[r2SCAN] tetragonal spinel lithium zinc niobate: shear modulus = 52 GPa, Young's modulus = 138 GPa
[r²SCAN+rVV10] GeSiTe3 (C2/c): net moment = 0.0 μB/atom